Calculated properties

## tetragonal Ni₂BaP₄, neutral Ni vacancy, 28-site supercell
PBEsol results
average outward displacement of the defect's nearest neighbors: 0.047 angstrom
displacement d_max of the most displaced host atom: 0.122 angstrom

## Hg2STe (P-4m2), neutral Hg vacancy, under -0.5% of biaxial strain in the (001) plane, 32-atom cell
PBE results
average outward displacement of the defect's nearest neighbors: -0.194 angstrom
displacement d_max of the most displaced host atom: 0.394 angstrom

## AgCuPO4 (P21/c), neutral Cu vacancy, 28-atom cell
r2SCAN results
average outward displacement of the defect's nearest neighbors: 0.269 angstrom
displacement d_max of the most displaced host atom: 0.619 angstrom

## Be4Se3S (P-43m), neutral Be vacancy, 64-atom cell
r2SCAN results
average outward displacement of the defect's nearest neighbors: 0.041 angstrom
displacement d_max of the most displaced host atom: 0.110 angstrom

## In2GaAlSb4 (R3m), neutral In-on-Ga antisite, 32-atom cell
PBEsol results
average outward displacement of the defect's nearest neighbors: 0.110 angstrom
displacement d_max of the most displaced host atom: 0.134 angstrom

## PbZnPd₆ (No. 123), neutral antisite Pd on the Pb sublattice, 32-site supercell
r2SCAN results
average outward displacement of the defect's nearest neighbors: -0.045 angstrom
displacement d_max of the most displaced host atom: 0.056 angstrom

## B20 CoSi, neutral antisite Si on the Co sublattice, 32-site supercell
PBEsol results
average outward displacement of the defect's nearest neighbors: 0.023 angstrom
displacement d_max of the most displaced host atom: 0.144 angstrom

## MoSeTe (No. 164), neutral Te vacancy, 24-site supercell
rev-vdW-DF2 results
average outward displacement of the defect's nearest neighbors: -0.060 angstrom
displacement d_max of the most displaced host atom: 0.088 angstrom

## NbZrN₂ (No. 187), neutral antisite Zr on the Nb sublattice, 36-site supercell
PBE results
average outward displacement of the defect's nearest neighbors: 0.044 angstrom
displacement d_max of the most displaced host atom: 0.046 angstrom

## B₆P (No. 166), neutral antisite B on the P sublattice, 28-site supercell
r2SCAN results
average outward displacement of the defect's nearest neighbors: -0.076 angstrom
displacement d_max of the most displaced host atom: 0.125 angstrom

## InAl4P5 (Cm), neutral Al vacancy (site 2 of 4), 30-atom cell
PBE results
average outward displacement of the defect's nearest neighbors: -0.007 angstrom
displacement d_max of the most displaced host atom: 0.107 angstrom

## scheelite HfGeO₄, neutral Hf vacancy, 24-site supercell
PBEsol results
average outward displacement of the defect's nearest neighbors: 0.205 angstrom
displacement d_max of the most displaced host atom: 0.494 angstrom

## ScVSi2 (Pmn21), neutral Si vacancy (next to 4 Sc, 2 Si and 3 V), 32-atom cell
PBE results
average outward displacement of the defect's nearest neighbors: -0.026 angstrom
displacement d_max of the most displaced host atom: 0.150 angstrom

## ZnMg₂CdO₄ (No. 6), neutral Mg vacancy (site 2 of 2), 32-site supercell
r2SCAN results
average outward displacement of the defect's nearest neighbors: 0.194 angstrom
displacement d_max of the most displaced host atom: 0.463 angstrom

## WMoS₄ (No. 187), neutral antisite W on the Mo sublattice, +1.6% biaxial strain in the (0001) plane, 24-atom supercell
rev-vdW-DF2 results
average outward displacement of the defect's nearest neighbors: -0.001 angstrom
displacement d_max of the most displaced host atom: 0.006 angstrom

## Sn₄S₅Se₃ (No. 160), neutral Sn vacancy (next to 3 S and 3 Se), 24-site supercell
LDA results
average outward displacement of the defect's nearest neighbors: -0.012 angstrom
displacement d_max of the most displaced host atom: 0.173 angstrom

## Ge₃Si₃N₈ (No. 44), neutral Ge vacancy (4-fold site), 28-site supercell
PBE results
average outward displacement of the defect's nearest neighbors: 0.235 angstrom
displacement d_max of the most displaced host atom: 0.389 angstrom

## PtSnS₂Se₂ (No. 156), neutral antisite Pt on the Se sublattice (next to 3 Pt), 24-site supercell
rev-vdW-DF2 results
average outward displacement of the defect's nearest neighbors: -0.181 angstrom
displacement d_max of the most displaced host atom: 0.401 angstrom

## Li₂S (No. 71), neutral Li vacancy, +3.6% biaxial strain in the (110) plane, 24-atom supercell
PBE results
average outward displacement of the defect's nearest neighbors: 0.081 angstrom
displacement d_max of the most displaced host atom: 0.173 angstrom

## Al₄NiRhRu₂ (No. 25), neutral Al vacancy (next to 6 Al, 2 Rh and 6 Ru), 32-site supercell
r2SCAN results
average outward displacement of the defect's nearest neighbors: -0.014 angstrom
displacement d_max of the most displaced host atom: 0.066 angstrom

## SiO2 (Pna21), neutral O vacancy (site 2 of 2), 24-atom cell
PBE results
average outward displacement of the defect's nearest neighbors: -0.303 angstrom
displacement d_max of the most displaced host atom: 0.571 angstrom

## WHfCN (No. 156), neutral N vacancy, 36-site supercell
r2SCAN results
average outward displacement of the defect's nearest neighbors: 0.025 angstrom
displacement d_max of the most displaced host atom: 0.031 angstrom

## PtIrSi₂ (No. 11), neutral Pt vacancy, 32-site supercell
PBE results
average outward displacement of the defect's nearest neighbors: -0.045 angstrom
displacement d_max of the most displaced host atom: 0.114 angstrom

## PdTe₂ (No. 164), neutral Pd vacancy, 27-site supercell
PBEsol results
average outward displacement of the defect's nearest neighbors: 0.163 angstrom
displacement d_max of the most displaced host atom: 0.163 angstrom

## InGaNSb (R3m), neutral Ga-on-In antisite, 28-atom cell
PBEsol results
average outward displacement of the defect's nearest neighbors: -0.208 angstrom
displacement d_max of the most displaced host atom: 0.209 angstrom

## WNb₂CN₂ (No. 156), neutral Nb vacancy (next to 3 C and 3 N), 24-site supercell
PBE results
average outward displacement of the defect's nearest neighbors: 0.068 angstrom
displacement d_max of the most displaced host atom: 0.124 angstrom

## VTaBe₂B₂ (No. 187), neutral B vacancy, 24-site supercell
PBEsol results
average outward displacement of the defect's nearest neighbors: -0.086 angstrom
displacement d_max of the most displaced host atom: 0.099 angstrom

## TiHfSr₂O₆ (No. 87), neutral Hf vacancy, 40-site supercell
PBEsol results
average outward displacement of the defect's nearest neighbors: 0.054 angstrom
displacement d_max of the most displaced host atom: 0.204 angstrom

## Rh₂Y (No. 227), neutral Y vacancy, 24-site supercell
PBEsol results
average outward displacement of the defect's nearest neighbors: -0.058 angstrom
displacement d_max of the most displaced host atom: 0.416 angstrom

## Ba2SrP2O8 (R-3m), neutral Sr-on-Ba antisite, 26-atom cell
PBEsol results
average outward displacement of the defect's nearest neighbors: -0.029 angstrom
displacement d_max of the most displaced host atom: 0.076 angstrom

## 2H-GaCuO₂ (No. 194), neutral Cu vacancy, 32-site supercell
PBEsol results
average outward displacement of the defect's nearest neighbors: 0.042 angstrom
displacement d_max of the most displaced host atom: 0.048 angstrom

## WTiC (No. 156), neutral Ti vacancy, 27-site supercell
PBE results
average outward displacement of the defect's nearest neighbors: 0.070 angstrom
displacement d_max of the most displaced host atom: 0.075 angstrom